| compound | space group | functional | hole effective mass in the ab plane [m_e] | mh* (∥ c) [m_e] |
|---|---|---|---|---|
| Cs2MoBrCl5 | I4mm | r2SCAN+U+rVV10 | 3.8 | 17 |